When tetragonal La2Zn2SbAsO2 [P4mm, No. 99] (T = 300 K) is calculated with DFT-r2SCAN, the median speed (heat carriers along the best direction) is 1.8 km/s and the median lifetime (heat carriers along the best direction) is 9.3 ps.
When tetragonal ordered Hg0.5Cd0.5Te [P-4m2, No. 115] is calculated with r²SCAN with spin–orbit coupling (remark: The undoped crystal's own electrons and holes change the coefficient by 10 μV/K or more up to 10¹⁸ per cm³ at 300 K, up to 10¹⁹ at 600 K and up to 10¹⁹ at 900 K, and the second set's often at heavier doping and lower temperature too. Those values, of which some even have their sign reversed, hang on the gap, and on giving electrons and holes the same relaxation time. r2SCAN usually makes a gap too narrow. HSE06 gives these bands a gap of 0.45 eV), the undoped Seebeck coefficient (a, 300 K) is -129 μV/K, the undoped Seebeck coefficient (a, 600 K) is -92 μV/K, the undoped Seebeck coefficient (a, 900 K) is -79 μV/K, the undoped Seebeck coefficient (c, 300 K) is -128 μV/K, the undoped Seebeck coefficient (c, 600 K) is -91 μV/K and the undoped Seebeck coefficient (c, 900 K) is -78 μV/K.
We ran HSE06 with spin–orbit coupling on hole carriers in defect chalcopyrite HgGa2Te4 [I-4, No. 82] and found that its Seebeck coefficient at 600 K (doping 1e+18 per cm³) is 504 μV/K, its Seebeck coefficient at 600 K (doping 1e+19 per cm³) is 317 μV/K, its Seebeck coefficient at 600 K (doping 1e+20 per cm³) is 174 μV/K and its Seebeck coefficient at 600 K (doping 1e+21 per cm³) is 70 μV/K.
We ran r²SCAN with spin–orbit coupling on hole carriers in cubic CdPo [F-43m, No. 216] (remark: The undoped crystal's own electrons and holes change the coefficient by 10 μV/K or more up to 10¹⁹ per cm³ at 300 K, up to 10¹⁹ at 600 K and up to 10²⁰ at 900 K, and the second set's often at heavier doping and lower temperature too. Those values, of which some even have their sign reversed, hang on the gap, and on giving electrons and holes the same relaxation time. r2SCAN can close a real gap. HSE06 gives these bands no gap) and found that its Seebeck coefficient at 900 K (doping 1e+18 per cm³) is -39 μV/K, its Seebeck coefficient at 900 K (doping 1e+19 per cm³) is 1 μV/K, its Seebeck coefficient at 900 K (doping 1e+20 per cm³) is 158 μV/K and its Seebeck coefficient at 900 K (doping 1e+21 per cm³) is 71 μV/K.
When trigonal MgTa2O6 (magnesium tantalum oxide) [P321, No. 150] is calculated with DFT-r2SCAN, the highest polar longitudinal frequency is 854 cm-1.
When L12 VCo3 is calculated with DFT-r2SCAN, the strongest Raman line efficiency is 0 ×10⁻⁹ per cm per sr and the total Raman efficiency is 0 ×10⁻⁹ per cm per sr.
We ran DFT-r2SCAN on tetragonal LaHO [P4/nmm, No. 129] (T = 300 K) and found that its lattice thermal conductivity (a) is 13 W/(m K), its lattice thermal conductivity (b) is 13 W/(m K) and its lattice thermal conductivity (c) is 11 W/(m K).
When cubic YOF [F-43m, No. 216] (T = 300 K) is calculated with DFT-r2SCAN, the frequency below which heat is carried (50%) is 106 cm-1 and the frequency below which heat is carried (90%) is 312 cm-1.
We ran r²SCAN+U on tetragonal spinel CdMn2O4 (T = 600 K) and found that its frequency below which heat is carried (50%) is 70 cm-1 and its frequency below which heat is carried (90%) is 335 cm-1.
We ran DFT-r2SCAN on beta-TiCu3 and found that its phonon energy below which half of the resistivity at 77 K lies is 14 meV.
We ran DFT-r2SCAN on monoclinic Ag2B2SeS3 [C2, No. 5] (remark: signs depend on the cell's orientation) and found that its piezoelectric stress coefficient (e14) is -0.13 C/m², its piezoelectric stress coefficient (e16) is -0.17 C/m², its piezoelectric stress coefficient (e21) is -0.32 C/m², its piezoelectric stress coefficient (e22) is -0.01 C/m², its piezoelectric stress coefficient (e23) is 0.27 C/m² and its piezoelectric stress coefficient (e25) is 0.05 C/m².
When RuB2 [Pmmn] is calculated with DFT-r2SCAN, the mean linear thermal expansion (1000 K) is 7.3 ppm/K and the mean linear thermal expansion (1300 K) is 7.5 ppm/K.
We ran r²SCAN with spin–orbit coupling on hole carriers in rhombohedral B6C [R-3m, No. 166] (remark: The undoped crystal's own electrons and holes change the coefficient by 10 μV/K or more up to 10²¹ per cm³ at 300 K, up to 10²¹ at 600 K and up to 10²¹ at 900 K, and the second set's often at heavier doping and lower temperature too. Those values hang on the overlap, and on giving electrons and holes the same relaxation time. r2SCAN can close a real gap) and found that its Seebeck coefficient at 900 K (doping 1e+18 per cm³) is 36 μV/K, its Seebeck coefficient at 900 K (doping 1e+19 per cm³) is 37 μV/K, its Seebeck coefficient at 900 K (doping 1e+20 per cm³) is 42 μV/K and its Seebeck coefficient at 900 K (doping 1e+21 per cm³) is 70 μV/K.
When orthorhombic ordered Mg0.75Zn0.25O [Pmmm, No. 47] (T = 600 K) is calculated with DFT-r2SCAN, the lattice thermal conductivity (a) is 10 W/(m K), the lattice thermal conductivity (b) is 8.6 W/(m K) and the lattice thermal conductivity (c) is 8.1 W/(m K).
When tetragonal Mn-Pt compound MnPt4 [I4/m, No. 87] is calculated with DFT-r2SCAN, the vibrational free energy (50 K) is 23 meV/atom, the vibrational free energy (100 K) is 17 meV/atom, the vibrational free energy (200 K) is -7 meV/atom, the vibrational free energy (298 K) is -42 meV/atom, the vibrational free energy (600 K) is -196 meV/atom and the vibrational free energy (1000 K) is -459 meV/atom.
When rhombohedral Cu3Cr8SnS16 (copper chromium tin sulfide) [R3m, No. 160] (T = 600 K) is calculated with DFT-r2SCAN, the frequency below which heat is carried in 100 nm grains (50%) is 65 cm-1 and the frequency below which heat is carried in 100 nm grains (90%) is 152 cm-1.